First-principles data

crystal & space group & theory & Debye temperature from elastic constants [K] \\
\hline
tetragonal Ta-Co compound Ta3Co & P4/mmm, no. 123 & PBEsol & 259.4 \\
orthorhombic Cd3MgSeTe3 & Amm2, no. 38 & PET-OMat-S (machine-learned potential) & 164.4 \\
Y3FeSb & Pm-3m & PBEsol & 241.8 \\
MnRuNiAl & F-43m & PBEsol & 500.2 \\